Calculated properties

We ran TASK on an As dangling bond (backed by two Ga and one In) with O in place of the As near the interface of Al2O3 on In0.5Ga0.5As(110) (1.0 Å into the In0.5Ga0.5As from interface 2, the lower (110) face of In0.5Ga0.5As against Al2O3) (remark: one site in one model; the defect moves or rebonds away from this site; a nearby site is lower; a lower state of another sort isn't counted; includes a wider rearrangement of the stack; the same calculation in HSE06 missed its lab check) and found that its transition level above valence band of In0.5Ga0.5As (0/-2) is 0.17 eV.